Calculated properties

compound & case & functional & remark & result \\
\hline
gaseous GeH3(iPr) & name: isopropylgermane & G0W0@ωB97X-D3(BJ)//ωB97X-D3(BJ) & - & binding energy of the occupied level numbered 7 from the HOMO, degenerate sets counted once 15.0 eV; binding energy of the occupied level numbered 8 from the HOMO, degenerate sets counted once 15.7 eV; binding energy of the occupied level numbered 9 from the HOMO, degenerate sets counted once 17.9 eV; binding energy of the occupied level numbered 10 from the HOMO, degenerate sets counted once 19.7 eV \\
gaseous CHClI & name: chloroiodomethyl radical & G0W0@ωB97X-D3(BJ)//ωB97X-D3(BJ) & not checked against measurements & binding energy of the occupied level numbered 7 from the HOMO, degenerate sets counted once 14.4 eV; binding energy of the occupied level numbered 8 from the HOMO, degenerate sets counted once 15.9 eV; binding energy of the occupied level numbered 9 from the HOMO, degenerate sets counted once 16.1 eV; binding energy of the occupied level numbered 10 from the HOMO, degenerate sets counted once 19.6 eV; binding energy of the occupied level numbered 11 from the HOMO, degenerate sets counted once 20.2 eV; binding energy of the occupied level numbered 12 from the HOMO, degenerate sets counted once 22.7 eV \\